DFT results

PBEsol gives Mn diffusion along the Σ7 (21-30)[0001] symmetric tilt grain boundary in hcp Ru (remark: the same calculation in r2SCAN missed its lab check) a segregation energy relative to the most stable site in bulk Ru (negative = favourable) of -0.16 eV.